Calculated properties

perovskite superlattice with SrTiO<sub>3</sub> and SrHfO<sub>3</sub> layered parallel to the (001) plane, 2/2 cation-layer stacking, stress-free by r2SCAN+rVV10 (remark: not checked against measurements) => ΔE<sub>f</sub> w.r.t. 0.5 SrTiO<sub>3</sub> + 0.5 SrHfO<sub>3</sub> (both perovskite) 53.0 meV per formula unit
a-InGaZnO<sub>4</sub>, initially bare, after adding HF at 3.4 nm⁻², recoil ejection of InF from the surface, InF with 4 In-O bonds to the surface given 13.99 eV of translational energy straight out along the normal, its In starting 1.92 Å under the highest atom, single run in a 1.16 nm² cell at 0 K by r2SCAN molecular dynamics (remark: a learned potential made the glass) => rise in potential energy 11.8 fs into the simulation 1.29 eV, rise in potential energy 23.8 fs into the simulation 2.43 eV, rise in potential energy 37.3 fs into the simulation 4.06 eV, rise in potential energy 53.8 fs into the simulation 5.45 eV, rise in potential energy 70.3 fs into the simulation 6.26 eV, rise in potential energy 92.8 fs into the simulation 7.82 eV
In-Ga-Zn oxide (amorphous, 2:1:3 metal atomic ratio), Ga atom (bonded to 4 O; 3.91 Å from the defect) at interstitial H (charge -1; as H on metal; nearest metals Ga at 1.6 Å, In at 2.1 Å, In at 2.9 Å, Zn at 3.4 Å and Ga at 3.7 Å) by DFT-r2SCAN (remark: such values missed their lab check; a learned potential made the glass; usually not the lowest form at this charge; includes a lasting rearrangement of the glass; the sign means little, as η is near 1) => ⁷¹Ga quadrupolar coupling constant C_Q 19.5 MHz, EFG tensor asymmetry 0.94
clean β-Mo<sub>2</sub>N(001), ordered monolayer of the thiol C18H38S (R-SH → RS* + ½ H2, R = octadecyl), packing density 5.54 molecules/nm², 1 per supercell by optB88-vdW on rev-vdW-DF2 geometries (remark: this kind of calculation missed its lab check; r2SCAN+rVV10's magnetism here may be an artefact; such changes were mostly too negative; noisy by about 0.05 eV) => work function change upon coating -0.67 eV
amorphous Ga-Zn mixed oxide with a molar Ga-to-Zn ratio of 5:1, O atom (bonded to 3 Ga; 3.73 Å from the defect) at interstitial H (charge -1; as H on metal; nearest metals Ga at 1.6 Å, Ga at 2.3 Å, Ga at 2.6 Å, Ga at 3.0 Å and Ga at 3.2 Å) by LAK on r2SCAN geometries (remark: such values missed their lab check; a learned potential made the glass; usually not the lowest form at this charge) => ¹⁷O quadrupolar coupling constant C_Q 3.81 MHz
HI adsorbed on Mo(110) precovered with 1.8 CH2CHCHCH2 per nm², 1.12 nm² cell by optB88-vdW//rev-vdW-DF2 (remark: the same calculation in rev-vdW-DF2 missed its lab check on clean surfaces; an adsorbed state may be short-lived; the layer has a lower arrangement that the search missed) => adsorption energy difference from the bare surface (positive if weaker) 0.05 eV
amorphous In-Zn mixed oxide with a molar In-to-Zn ratio of 1:1, Zn atom (bonded to 4 O; 3.88 Å from the defect) at an O vacancy holding two H (charge 0; as two H on metals; the missing O was bonded to 3 In and 1 Zn; nearest metals Zn at 1.9 Å, In at 2.1 Å, In at 2.2 Å, In at 2.8 Å and In at 3.0 Å) by DFT-r2SCAN (remark: such values missed their lab check; a learned potential made the glass) => ⁶⁷Zn NMR quadrupolar coupling parameter C_Q 12.6 MHz, EFG tensor asymmetry 0.89
one adsorbed Fe atom on an Rh(111) substrate by DFT-PBEsol (remark: the same calculation in r2SCAN+rVV10 missed its lab check on metal adatoms) => ΔE<sub>ads</sub> from the free atom (negative = exothermic) -4.691 eV
Si(110), with one F on each top Si atom, etch step (*Si)(*SiF)SiF2 + F2(g) → (*Si)SiF3 + *SiF2 (F2 breaking the Si-Si chain bond; once the site has reacted with 1 F2), 1.25 nm² cell by r2SCAN+rVV10 (remark: this method missed its lab check on barriers; a lower path may exist; for an etchant aimed at that atom, though a free one may go elsewhere) => intrinsic activation barrier (referenced to the adsorbed reactants) 0.05 eV, transition-state energy minus the sum of the isolated reactant energies -0.12 eV, effective barrier (largest energy rise from an earlier to a later state along the pathway) 0.05 eV
polar orthorhombic ZrO<sub>2</sub>, substitutional Nb on the Zr site by DFT-HSE06 => d<sub>min</sub>(Nb–O), q = -4 2.10 Å, off-centre displacement of the Nb atom at charge -4 0.62 Å, d<sub>min</sub>(Nb–O), q = -5 2.10 Å, off-centre displacement of the Nb atom at charge -5 0.65 Å
C diffusion along the coincidence interface of Rh(111) with Ti(0001), matched at 16:13 surface cells, rotated by 13.9°, Ti strained by 1.6% and 1.6% by RPBE (remark: the same calculation in r2SCAN missed its lab check; an idealized interface; the defect probably lies lower away from the interface) => energy of interstitial C above the most favourable C configuration there 0.00 eV
amorphous In-Ga oxide (In:Ga = 2:1), O atom (neighbours Ga at 1.84 Å (which has 4 O), Ga at 2.05 Å (5 O), In at 2.21 Å (6 O), In at 2.43 Å (6 O); 2.68 Å from the defect) at an O vacancy (charge 0; the missing O was bonded to 1 In and 2 Ga; nearest metals Ga at 1.5 Å, In at 2.1 Å, Ga at 2.1 Å, In at 3.0 Å and In at 3.5 Å), 1 eV broadening, energy scale calibrated to ZnO's measured peak by LAK with a full core hole on r2SCAN geometries (remark: not checked against measurements; a learned potential made the glass) => oxygen K-edge photoabsorption cross section at peak 1 of 2 1.15 Mb, X-ray absorption cross-section σ at the 2nd of 2 O K-edge peaks 0.65 Mb
wurtzite AlN in P63mc, Li on Al's site next to interstitial H, charge +1, spin 1, about Cs symmetry, nucleus: H with 1 N at 1.02 Å and 1 Li at 1.91 Å, part of the defect, 2.75 Å from the atom with the most spin by r2SCAN on HSE06 geometries (remark: the ground state is unsure) => isotropic hyperfine constant a of the ¹H nucleus 1.58 MHz, axial component b of the ¹H hyperfine tensor (with A∥ = a + 2b) 1.39 MHz, Voronoi spin population of the atom 0.007 electrons
amorphous In-Zn oxide (In:Zn = 2:1), O atom (bonded to 1 In and 3 Zn at 1.92 to 2.18 Å), defect-free, quenched sample 4 by HSE06 on r2SCAN geometries (remark: such values missed their lab check; a learned potential made the glass; the sign means little, as η is near 1) => ¹⁷O quadrupolar coupling constant C_Q 2.50 MHz
Mo<sub>3</sub>Si in Pm-3n, interstitial N diffusion, P_N<sub>2</sub> = 1 bar, hypothetical dilute solution with compound formation suppressed by PBEsol + harmonic transition-state theory on rescaled r2SCAN geometries and vibrations (remark: not checked against measurements) => base-10 logarithm of the permeability in atoms per meter per second at 100 °C -19.4, base-10 logarithm of the permeability in atoms per meter per second at 400 °C -2.6, base-10 logarithm of the permeability in atoms per meter per second at 800 °C 5.2
HfF<sub>4</sub>(100) plus one HfF<sub>4</sub> unit, ligand transfer F* + Hhfac → hfac* + HF, which hands hfac to the added Hf atom (originally bonded to 6 F), surface area of 1.52 nm² per cell by rev-vdW-DF2//r2SCAN+rVV10 (remark: not checked against measurements; the product has a lower form) => E(separated products) − E(most strongly bound state found) 1.03 eV